DFT results

Calculations on monoclinic ordered Sn0.5Si0.5HfO4 in P2/m, monoclinic with SCAN (remark: doubtful: it includes the strain energy of another functional's geometry) yield an enthalpy of formation of -3.0 eV atom⁻¹.

With LAK, we obtain for CuTa2Sb3 in P-4m2 (on the lattice of CuZr2Sb3) a computed VBM–CBM gap of 0.0 eV.

Calculations on CaMg3C4N8 in R-3m with DFT (PBEsol) yield a harmonic mean of the directional hole effective masses of 0.981 m₀, a G_Hill of 26.37 GPa, a Hill Young's modulus E_H of 72.36 GPa, a single-crystal elastic constant C11 of 134.3 GPa, a single-crystal elastic constant C12 of 43.32 GPa and a single-crystal elastic constant C13 of 60.67 GPa.

With r2SCAN meta-GGA, we obtain for tetragonal TlAg2PO4 in I-42m, tetragonal (remark: without LO-TO splitting) an ω_max(Γ) of 964 cm⁻¹.